First-principles data

- lone Ag adatom on Ag(111) strained biaxially by +1.5%: RPBE (remark: not checked against measurements) hopping diffusion barrier in the easiest direction 0.057 eV
- a single V adatom on Al(100): RPBE (remark: the same calculation in r2SCAN+rVV10 missed its lab check on barriers) hopping diffusion barrier in the easiest direction 0.798 eV, barrier for exchange with a surface atom 0.199 eV
- a single Ag adatom on Ti(0001) under 1.5% of biaxial compression: RPBE (remark: not checked against measurements) hopping diffusion barrier in the easiest direction 0.022 eV
- single Al atom adsorbed on the Cu(111) surface at a biaxial tensile strain of 3%: RPBE (remark: not checked against measurements) hopping diffusion barrier in the easiest direction 0.036 eV
- single Hf atom adsorbed on the Cl-passivated Si(100)-2×1 surface with one Cl per dimer atom: GGA-PBEsol (remark: the same calculation in r2SCAN+rVV10 missed its lab check on barriers; the adatom is metastable, as it's lower once it enters or rearranges the surface; it may sink or react before it hops; it lies within the top layers, so is no ordinary adatom; probably depends on the cell's size) hopping diffusion barrier in the easiest direction 0.579 eV
- a single W adatom on Pt(111) with a quarter monolayer of I: r2SCAN+rVV10 (remark: not checked against measurements; it has partly or wholly broken a bond of the surface; the program warned about an electronic state; the slab's magnetism may be an artefact; the added element's arrangement is assumed) hopping diffusion barrier in the easiest direction 0.330 eV